HSE run on PbS₀.₅₁₁Se₀.₄₈₉ (space group Fm3̄m), randomly mixed alloy finished: computed VBM–CBM gap = 0.77 eV
HSE run on CuAu-type InGaAs₂, silicon–vacancy complex (Si_{Ga}–V_{In}), modeled as an ordered alloy (remark: Si_Ga–v_In(-1) can rearrange into a lower defect; Si_Ga–v_In can rearrange into a lower defect; v_In can rearrange into a lower defect) finished: binding energy Eb (EF at midgap, isolated defects minus complex) = 0.52 eV
r²SCAN run on orthorhombic YRhIr(001) slab (space group Imma), terminated by 2 Rh over Y and, on the other side, terminated by Y over 2 Ir finished: mean surface excess energy per unit area = 2.07 J/m^2, mean direction-averaged surface stress (tensile positive) = 2.5 N/m
r²SCAN run on tetragonal NaMgAs(100) slab (space group P4/nmm), terminated by a half-occupied layer of NaMgAs over NaMgAs finished: occupied surface-state level above the bulk VBM = 0.54 eV, bulk CBM minus lowest unoccupied surface-state energy = 0.18 eV, direction-averaged surface stress (tensile positive) = -0.1 N/m
r2SCAN+rVV10 run on tetragonal Ba₃ZrS₅(110) slab (space group I4/mcm), terminated by Ba₂S₂ over BaS₂, from the bulk band edges finished: ionization potential = 4.63 eV
r2SCAN with HSE06 band edges run on monoclinic BaTe₄O₉ (space group C2/c), carbon-on-oxygen substitution (C_{O}), 8f (0.01, 0.5, 0.06), growth conditions giving the lowest defect formation energy (remark: further charges may be stable) finished: energy of defect formation with the Fermi level at the gap centre = 5.42 eV
DD-RSH-CAM run on alpha-GeTe (space group R3m), fluorine-on-tellurium substitution (F_{Te}) (remark: further charges may be stable) finished: transition level ε(+/0) measured from the VBM = 0.56 eV, transition level ε(+/0) measured down from the CBM = 0.00 eV
r2SCAN+rVV10 run on monoclinic Ba₆SbTe₂Br₃ (space group C2/m) finished: atomic volume = 39.6 Å^3/atom
HSE run on AgZn2InS4 (space group I-42m), (110) surface, ending in Zn2S2 over AgInS2, from the bulk band edges finished: electron affinity (EA) = 4.50 eV
r2SCAN+rVV10 with HSE06 band edges run on monoclinic TlSbP₂S₆ (space group P2₁), arsenic-on-sulfur substitution (As_{S}), under growth conditions most conducive to the defect, on the 2a site at (0.17, 0.41, 0.52) finished: formation energy at the VBM for charge state -1 = 1.65 eV, formation energy at the VBM for charge state -2 = 3.91 eV, formation energy at the VBM for charge state -3 = 6.19 eV
HSE run on monoclinic HfZrO₄ (space group Pc), gallium–tantalum complex (Ga_{Hf}–Ta_{Hf}), modeled as an ordered alloy (remark: the host may rearrange around Ga_Hf–Ta_Hf(+2); shallow levels aren't counted) finished: highest stable q = 2 e
r2SCAN+rVV10 run on orthorhombic Ba₅P₄(100) slab (space group Pnma), terminated by 2 Ba over 2 Ba and P finished: perpendicular relaxation of the outermost barium atoms away from the slab's central plane = -0.31 Å